Simulation summary

Task: estimate the rev-vdW-DF2 result for rhombohedral cobalt indium tin sulfide Co3InSnS2 (space group #166) (+3% biaxial strain in the (11-20) plane, other dimensions held).
Answer: energy relative to the unstrained structure 19.27 meV atom⁻¹ and mean in-plane normal stress in the tension-positive convention 6.014 GPa

Task: estimate the SevenNet-0 (machine-learned potential) result for monoclinic ordered Ga0.25Al0.75N (space group #6) (+2.25% biaxial strain in the (001) plane).
Answer: energy relative to the unstrained structure 11.84 meV atom⁻¹ and mean in-plane normal stress in the tension-positive convention 7.628 GPa